Computed values

C interstitial near the SiO2/4H-SiC(1-100) interface, defect bonded to 1 O and 1 Si at q = +2 and to 1 O and 2 Si at q = -2, located in amorphous SiO2 5.7 Å from interface 1 / hybrid DFT (HSE06) (remark: one site in one model) / M_tot (spin) for charge state 0: 0.00 μB / closest-neighbor bond length of the C atom, to O, charge state 0: 1.211 Å / IAO atomic charge of C for the defect in charge state 0: -0.19 e